First-principles data

ordered In0.625Ga0.375Se (P3m1, #156), +2.4% shear strain between [0001] and [1-100]
functional: r2SCAN+D3(BJ)
mean nearest-neighbour (NN) spacing: 2.576 Å
distance from gallium to the closest atom in its first coordination shell: 2.507 Å
longest Ga–X distance (X = first-shell neighbor): 2.614 Å

ordered Mg0.5Zn0.5Sc2O4 (F-43m, #216)
functional: rigid-ion Morse (force field)
Voigt–Reuss–Hill shear modulus: 72.79 GPa
Young's modulus E in the Hill approximation: 190.1 GPa
elastic constant C11: 241.7 GPa
elastic constant C12: 123.4 GPa
elastic constant C44: 83.63 GPa
Poisson's ratio (Voigt–Reuss–Hill average): 0.305

Co3GeSnS2 (R-3m, #166), spins ferromagnetic
functional: r2SCAN
net magnetic moment μ: 0.14 μB per atom

PbZn2I6 (R3m)
functional: MACE-MPA-0+D3(BJ) (machine-learned potential)
elastic constant C44: 7.37 GPa
Poisson's ratio (Voigt–Reuss–Hill average): 0.299